First-principles data

* isolated slab with 6 metal-atom layers built from bulk ferroelectric Pca21 HfO₂ in the (001) orientation, polar axis ∥ c, 1×2 cell (52 Å²), per cell: 2 OH⁻ added on the (+) face, as many H⁺ on the (−) face, 1 mid-film Hf replaced by Be, 1 O vacancy: r2SCAN+rVV10 (remark: not checked against measurements; includes a rearrangement of a face) doping energy per Be atom, wurtzite BeO source and m-HfO₂ sink 1.503 eV per Be